## a-SiO2 (4.1 OH/nm²), HfCl4 adsorbed on a full inhibitor layer of tris(dimethylamino)(methyl)silane (bound by SiMe(NMe2)3 + H* → SiC5H15N2* + C2H7N; 1.4 per nm²), less one molecule per cell,, 1.45 nm² supercell, gas pressure 10 Pa
transition-state theory on r²SCAN+rVV10 results
remark: not checked against measurements; one patch of a glass that a learned potential made; the slab has a lower form; with estimated vibrations
log10 of the equilibrium fractional coverage by the intact molecule, ignoring reactions (250 °C): -0.2

## a-Si3N4 with 4.3 NH2/nm² and 4.3 NH/nm², (1,3-cyclohexadiene)(p-cymene)ruthenium adsorbed on a full inhibitor layer of acetic acid (bound by AcOH + NH2* → C2H3O2* + NH3; 4.3 per nm²), less one molecule per cell,, 1.16 nm² supercell, gas pressure 10 Pa
transition-state theory on rev-vdW-DF2//r²SCAN+rVV10 results
remark: not checked against measurements; one patch of a glass that a learned potential made; the slab has a lower form; with estimated vibrations
log10 of the equilibrium fractional coverage by the intact molecule, ignoring reactions (250 °C): -7.5